Computed values

Formula  System  Theory  Remark  Highest harmonic wavenumber of H [cm-1]  Bader charge of H [e]
interstitial hydrogen in amorphous indium tungsten oxide (In:W = 14:1)  charge -1, with H bonded to In at 1.72 Å, In at 1.86 Å, and 2.45 Å from the nearest O  r2SCAN  a learned potential made the glass; this method's wavenumbers just missed their lab check  2063  -0.40
an O vacancy holding one H in amorphous In-Ga-Sn oxide (In:Ga:Sn = 4:1:1)  charge -1, with H bonded to In at 1.85 Å, In at 1.98 Å, and 2.35 Å from the nearest O  r2SCAN  a learned potential made the glass; this method's wavenumbers just missed their lab check  1319  -0.46
single H trapped at an O vacancy in amorphous In–Y–O with an In:Y cation ratio of 5:1  charge +1, with H bonded to In at 2.06 Å, In at 2.07 Å, Y at 2.36 Å, and 2.54 Å from the nearest O  r2SCAN  a learned potential made the glass; this method's wavenumbers just missed their lab check  1113  -0.55
interstitial H in a non-crystalline In-Ga-Mg mixed oxide (In:Ga:Mg = 1:1:1 by moles of metal)  charge -1, with H bonded to Ga at 1.58 Å, Mg at 2.34 Å, Mg at 2.38 Å, and 2.37 Å from the nearest O  r2SCAN  a learned potential made the glass; this method's wavenumbers just missed their lab check  1838  -0.49
an O vacancy holding one H in amorphous In-W oxide (In:W = 5:1)  charge +1, with H bonded to In at 1.80 Å, In at 2.31 Å, and 2.46 Å from the nearest O  r2SCAN  a learned potential made the glass; this method's wavenumbers just missed their lab check  1480  -0.45
single H trapped at an O vacancy in amorphous In–Si–O with an In:Si cation ratio of 5:1  charge +1, with H bonded to In at 1.84 Å, In at 1.90 Å, and 2.69 Å from the nearest O  r2SCAN  a learned potential made the glass; this method's wavenumbers just missed their lab check  1485  -0.41
O vacancy occupied by a single H atom in amorphous In-Ga-Sn-O (In:Ga:Sn = 1:1:1)  charge +1, with H bonded to Ga at 1.74 Å, In at 2.15 Å, Sn at 2.25 Å, and 2.59 Å from the nearest O  r2SCAN  a learned potential made the glass; this method's wavenumbers just missed their lab check  1403  -0.52
interstitial hydrogen in amorphous indium magnesium oxide (In:Mg = 5:1)  charge -1, with H bonded to In at 1.83 Å, In at 2.13 Å, and 2.49 Å from the nearest O  r2SCAN  a learned potential made the glass; this method's wavenumbers just missed their lab check  1426  -0.44
single H trapped at an O vacancy in amorphous In–Sn–O with an In:Sn cation ratio of 1:1  charge +1, with H bonded to Sn at 1.79 Å, In at 1.92 Å, In at 2.38 Å, and 2.57 Å from the nearest O  r2SCAN  a learned potential made the glass; this method's wavenumbers just missed their lab check  1762  -0.45
interstitial H in a non-crystalline In-Sn-Zn mixed oxide (In:Sn:Zn = 1:1:1 by moles of metal)  charge -1, with H bonded to Zn at 1.57 Å, In at 2.15 Å, and 2.52 Å from the nearest O  r2SCAN  a learned potential made the glass; this method's wavenumbers just missed their lab check  1736  -0.43
single H trapped at an O vacancy in amorphous Sn–Zn–O with an Sn:Zn cation ratio of 1:1  charge -1, with H bonded to Sn at 1.76 Å, Zn at 1.93 Å, and 2.34 Å from the nearest O  r2SCAN  a learned potential made the glass; this method's wavenumbers just missed their lab check  1665  -0.40
an O vacancy holding one H in amorphous In-Ga-Sn-Zn oxide (In:Ga:Sn:Zn = 2:1:1:2)  charge -1, with H bonded to Ga at 1.58 Å, and 2.82 Å from the nearest O  r2SCAN  a learned potential made the glass; this method's wavenumbers just missed their lab check  1781  -0.45